We ran r2SCAN+rVV10//rev-vdW-DF2 on the loss of one O atom from adsorbed RuO₄ to the Ru(0001) surface, leaving RuO₃* and O*, at a CO precoverage of 7.9 per nm² (cell cross-section 1.02 nm^2) (remark: the same calculation in rev-vdW-DF2 missed its lab check on clean surfaces' barriers; the clean surface's value is doubtful; the top lies below the separated reactants or products) and found that its energy of the transition state less that on the clean surface, both relative to the gas is 1.12 eV. When the reaction MoF5* + BH2* → MoF4* + BH2F* on Mo(110) precovered with 23.2 B per nm² (cell cross-section 1.12 nm^2) is calculated with optB88-vdW//rev-vdW-DF2 (remark: the same calculation in rev-vdW-DF2 missed its lab check on clean surfaces' barriers; the clean surface's value is doubtful; the barrier may be too low, as DFT didn't follow the whole path; only an estimate, as no saddle converged; further bonds break past the saddle), the energy of the transition state less that on the clean surface, both relative to the gas is 2.65 eV.